Simulation summary

According to transition-state theory on rev-vdW-DF2//r²SCAN+rVV10, the reaction C4H10O3P* + H* → C4H10 + HO3P* at a full inhibitor layer of butylphosphonic acid (bound by BuPO3H2 + OH* → PC4H10O3* + H2O; 3.4 per nm²) on amorphous SiO2 with 4.1 OH per 100 Å² of surface (1.45 nm² cell) (remark: r2SCAN+rVV10 missed its lab check on layers' densities and losses; one patch of a glass that a learned potential made; other bonds change too; the loss may only thin the layer; the slab has a lower form; with estimated vibrations) has a log10 of the net rate per site in s⁻¹, ignoring competing reactions (150 °C) of -24.4, a log10 of the net rate per site in s⁻¹, ignoring competing reactions (250 °C) of -17.3, a log10 of the net rate per site in s⁻¹, ignoring competing reactions (350 °C) of -12.5 and a log10 of the net rate per site in s⁻¹, ignoring competing reactions (450 °C) of -9.0.